Calculated properties

[HISS] H_O in a-InMgO (In:Mg = 5:1), averaged over sites, EF = CBM, ½O₂ and ½H₂ references (remark: a learned potential made the glass; not checked against measurements): formation energy (charge +1) = 3.29 eV
[rev-vdW-DF2] CH2OH adsorbed on Rh(111) precovered with 1.9 acac per nm², 1.57 nm² cell, acac: acetylacetonate (remark: this method missed its lab check on clean surfaces): formation energy (against CH4(g), H2O(g) and H2(g)) = 0.81 eV